* a regular Si-N bond near the interface of Si3N4 on Si(001), 0.5 Å into the Si from interface 1, total charge 0, reaction: Si-N + H2O → Si-OH + H-N: HISS (remark: one path at one site in one model; not checked against measurements) energy at the top of the minimum-energy path relative to the unreacted neutral site and isolated H2O 0.93 eV, final-state energy relative to the isolated neutral site and gas-phase H2O 0.09 eV
* gas-phase ligand exchange Nb((CH3)3CN)(N(CH3)2)3 + BH3 → NbH((CH3)3CN)(N(CH3)2)2 + BH2N(CH3)2: ωB97M-V//ωB97X-D3(BJ) (remark: not checked against measurements) enthalpy change of the reaction at 298 K -83.7 kJ mol⁻¹, ΔrG(100 °C, 1 bar) -97.2 kJ mol⁻¹, ΔrG(200 °C, 1 bar) -101.3 kJ mol⁻¹, ΔrG(300 °C, 1 bar) -105.3 kJ mol⁻¹, ΔrG(400 °C, 1 bar) -109.4 kJ mol⁻¹
* amorphous InGaZnO4 of low density (5.53 g/cm³), Ga atom (bonded to 4 O; 3.65 Å from the defect) at an O vacancy holding one H (charge -1; as H on metal; the missing O was bonded to 1 In and 2 Ga; nearest metals Ga at 1.6 Å, In at 2.1 Å, Ga at 2.5 Å, Zn at 3.4 Å and In at 3.5 Å): r²SCAN (remark: not checked against measurements; a learned potential made the glass; metals trap two of the electrons, and in HSE06 such forms are almost never as stable as charge +1; includes a lasting rearrangement of the glass; without the cell's charged background, about 0.2 eV higher per unit of positive charge; with the core hole its sign may differ) initial-state chemical shift of the Ga 1s binding energy from its mean in the defect-free film -0.35 eV, Ga 1s binding energy shift in the initial-state approximation, relative to the same atom without the defect -0.10 eV
* the gas-phase dissociative ionization e⁻ + SiH3(NEtMe) → SiH2(NEtMe) + H⁺ + 2 e⁻: r2SCAN-D4//ωB97X-D3(BJ) (remark: not checked against measurements) thermochemical threshold at 0 K 17.17 eV
* amorphous indium gallium oxide with an atomic In:Ga ratio of 1:1, O atom (bonded to 2 In and 2 Ga; 2.80 Å from the defect) at interstitial H (charge -1; as H on metal; nearest metals Ga at 1.6 Å, Ga at 2.0 Å, Ga at 2.8 Å, In at 3.2 Å and In at 3.2 Å): HSE06 on r2SCAN geometries (remark: such values missed their lab check; a learned potential made the glass; usually not the lowest form at this charge) electric quadrupole coupling constant C_Q of the O-17 nucleus 3.30 MHz
* interstitial H near the pseudomorphic Al0.25Ga0.75N/GaN(0001) interface, 0.1 Å into the Al0.25Ga0.75N from interface 2, the N face, (000-1), of GaN against Al0.25Ga0.75N, bonded to 1 Ga + 1 N at charge +1, bonded to 1 Al + 2 Ga at charge -1: r²SCAN (remark: one site in one model; one charge is only metastable; its depth differs with its charge; the same calculation in HSE06 missed its lab check) energy of the +1/0 transition level relative to the valence-band edge of GaN 2.93 eV
* interstitial F in a stack of orthorhombic Hf0.5Zr0.5O2 between TiN(111) electrodes with 5.6 more O per nm², at a depth of 1.6 Å into the electrode from interface 1, 6.3×10¹³ cm⁻²: r²SCAN (remark: one site in one model; the defect moves or rebonds away from this site) shortest bond length of the F atom, to Ti 2.06 Å, Q_Bader(F) -0.87 e
* 2H-AlN, platinum on the aluminum site, using elemental reference phases for the atomic chemical potentials: HSE (remark: a hybrid suits this metal reservoir poorly; not checked against measurements) formation energy at the VBM for charge state -2 14.09 eV, formation energy at the VBM for charge state -3 18.40 eV
* amorphous Ga2O3, O atom (bonded to 3 Ga; 3.77 Å from the defect) at interstitial H (charge +1; as a hydroxyl; nearest metals Ga at 2.2 Å, Ga at 2.3 Å, Ga at 2.6 Å, Ga at 2.9 Å and Ga at 2.9 Å): r²SCAN (remark: such values missed their lab check; a learned potential made the glass; includes a lasting rearrangement of the glass) electric quadrupole coupling constant C_Q of the O-17 nucleus 6.01 MHz, EFG asymmetry parameter η 0.22
* an adlayer of CH3 on Al/Rh-terminated RhAl(110), 1.01 nm² cell: optB88-vdW//rev-vdW-DF2 (remark: not checked against measurements; a forced packing, past saturation) integral adsorption energy per adsorbate at 11.9 nm⁻² (negative if bound) -1.21 eV
* gaseous Mo(NtBu)2H2, name: bis(tert-butylimido)dihydridomolybdenum: ωB97M-V//ωB97X-D3(BJ) weight of Mo-centered 4d orbitals in the relaxed anion's excess-electron orbital 73 %, weight of N-centered 2p orbitals in the relaxed anion's excess-electron orbital 15 %, weight of H-centered 1s orbitals in the relaxed anion's excess-electron orbital 4 %, excess-electron orbital RMS radius (optimised anion) 1.6 Å
* bare Co(0001), (benzene)(1,3-cyclohexadiene)ruthenium adsorbed, 0.84 nm² cell, gas at 10 Pa: transition-state theory on optB88-vdW//r2SCAN+rVV10 (remark: not checked against measurements; crowded by its periodic images; the adsorbed molecule has a nearly broken bond) log10(equilibrium coverage) of the molecularly adsorbed species at 250 °C, as a fraction of sites and with reactions neglected 0.0
* amorphous SiO2 with 4.1 OH per nm², reaction O-H* + Ru(cymene)(chd) → O-Ru(cymene)(chd·H)* (Ru(cymene)(chd) = (1,3-cyclohexadiene)(p-cymene)ruthenium) at a full inhibitor layer of acetic acid (bound by AcOH + OH* → C2H3O2* + H2O; 3.4 per nm²), 1.45 nm² cell, gas at 10 Pa: transition-state theory on r2SCAN+rVV10 (remark: not checked against measurements; no saddle was found; one patch of a glass that a learned potential made; the products lie above the transition state; the slab has a lower form; with estimated vibrations) log10 of the gross forward rate per site in s⁻¹ at 250 °C, not corrected for the reverse reaction -13.6
* ZnO (P63mc) at a doping level of 2.6×10²¹ cm⁻³ (6.25% substitution of Zn by Ga), periodically repeated neutral dopants, lattice constants fixed at the undoped r2SCAN values, no SOC: TASK on r2SCAN geometries (remark: not checked against measurements) v_doped/v_undoped (band velocity at the Fermi surface, supercell folding corrected) 1.01, spectral weight of the unfolded band at the Fermi surface 97 %, relative Ga weight in the band's Fermi-surface states 5.9 %, percentage contribution of the replaced atom to the undoped band at the Fermi level 2.7 %
* cadmium telluride CdTe [F-43m, No. 216], γ-line for a rigid shift of 1/6[11-2] on the (111) plane, glide set, free-electron concentration of 10×10²⁰ cm⁻³: HSE06 on r2SCAN geometries (remark: not checked against measurements) unstable stacking energy, atoms relaxed only perpendicular to the fault plane 481 mJ/m², γ-surface energy at the full slip vector, atoms relaxed only perpendicular to the slip plane 19.4 mJ/m²
* polar orthorhombic (Pca21) Hf0.5Zr0.5O2 with V on 12.5% of the cation sites and N on 6.25% of the anion sites, fully relaxed Hf14Zr14V4O60N4 supercell, one special quasi-random structure: LDA average clamped static dielectric constant 27.5, ε11^S (static, a = long axis) 21.4, b-axis static k value at fixed strain 30.2, ε33^S (static, polar axis c) 31.0
* bare Ru(0001), reaction Ru(chd)(CO)3 → Ru(chd)(CO)3* (between the inhibitors; Ru(chd)(CO)3 = tricarbonyl(1,3-cyclohexadiene)ruthenium) at a full inhibitor layer of (dimethylamino)trimethylsilane (bound by SiMe3(NMe2) → SiC5H14N* + ½ H2; 1.9 per nm²), 1.57 nm² cell, gas at 10 Pa: transition-state theory on optB88-vdW//r2SCAN+rVV10 (remark: not checked against measurements; from a constrained structure, not a true saddle; the inhibitors move aside, over an unknown barrier; the top may be a constrained point on the way into the layer; with estimated vibrations) log10 of the surface reaction rate constant relative to the adsorbed state, k in s⁻¹, T = 250 °C 11.5
* substitutional F on the O site in amorphous In-Ga-O (In:Ga = 1:2), O site, originally CN = 3 with r(O–Ga) = 1.84, 1.88 Å and r(O–In) = 2.17 Å, EC − EF = 0, w.r.t. ½F2 and ½O2: DD-PBE0 (remark: a learned potential made the glass; not checked against measurements; one site in one model) formation energy of the defect in the +1 charge state 0.15 eV
* electron-impact ion-pair formation from gas-phase CFI2 giving CFI⁺ and I⁻: B2GP-PLYP-D3(BJ)//ωB97X-D3(BJ) (remark: not checked against measurements) thermochemical threshold at 0 K 7.79 eV
* Al in place of Si at the (113) twin boundary in C54-phase TiSi2, 1.4 nm⁻² solute, setting a < b < c: PBEsol + Landauer transport (remark: the same calculation in r2SCAN missed its lab check on pure metals' clean boundaries; may not be converged) RA_doped − RA_clean 0.050 fΩ m², specific resistance 1.71 fΩ m², ⟨R⟩, average electron reflection probability 50.6 %, Landauer conductance per unit area 0.2963 ×10¹⁵ S/m²
* ordered Hf0.5Zr0.5O2 [P-1, No. 2], yttrium on the zirconium site, ordered alloy, chemical potentials referenced to the elemental phases: r2SCAN with HSE06 band edges (remark: not checked against measurements) E_form (EF at midgap) 0.81 eV, equilibrium charge state for a mid-gap Fermi level -1 e
* cobalt silicide CoSi [P213, No. 198], one F atom captured by the Co monovacancy: PBEsol on rescaled r2SCAN geometries (remark: not checked against measurements) log₁₀(N_vac/N_host) for a trapped F fraction of 0.5 at T = 100 °C -41.1, log₁₀(N_vac/N_host) for a trapped F fraction of 0.5 at T = 400 °C -23.1, log₁₀(N_vac/N_host) for a trapped F fraction of 0.5 at T = 800 °C -14.8
* Si(CH3)2(N(C(CH3)(NCH3))(CH3)) adsorbed on the (111) surface of copper: optB88-vdW//rev-vdW-DF2 (remark: the same calculation in rev-vdW-DF2 missed its lab check) formation energy referenced to gas-phase CH4, NH3, SiH4 and H2 3.21 eV
* free pair of neutral silicon and niobium atoms, lowest electronic state found, positive when Nb carries the partial positive charge: scalar-relativistic r2SCAN net electric dipole at a pair distance of 1.1 Å 2.16 D, net electric dipole at a pair distance of 1.2 Å 2.58 D, net electric dipole at a pair distance of 1.3 Å 2.68 D, net electric dipole at a pair distance of 1.4 Å 2.59 D, net electric dipole at a pair distance of 1.5 Å 0.91 D, net electric dipole at a pair distance of 1.6 Å 0.62 D